Compound & Case & Theory & Formation energy [eV] \\
\hline
NbTe4W & neutral Nb vacancy defect in a sheet, 36-atom supercell, referenced to the pure elements & SevenNet-l3i5 (machine-learned potential) & 2.05 \\